DFT results

Task: estimate the HSE06 result for a La dopant on a Hf site (LaHf) in ferroelectric orthorhombic HfO₂ (charge 0, spin 1/2, about C1 symmetry, nucleus: Hf with 7 O at 2.03 to 2.27 Å, 4.01 Å from the atom with the most spin) (remark: a lower, rearranged state exists; the electron may be partly the host's own; the isotropic part lacks core polarization).
Answer: ¹⁷⁷Hf isotropic hyperfine parameter a_iso 13.1 MHz and ¹⁷⁷Hf anisotropic hyperfine parameter b (A∥ = a + 2b) 4.97 MHz